DFT results

DFT (PBE) gives the ferroelectric orthorhombic HfO2 (100) surface (thickness t = 7.9 Å) an ionization potential of 7.07 eV.